Simulation summary

* monoclinic AgCNS, sheared by +3% between the [010] and [100] axes: hybrid DFT (HSE06) calculated direct band gap 3.934 eV, E_strained − E_unstrained 0.442 meV per atom, shearing stress 0.262 GPa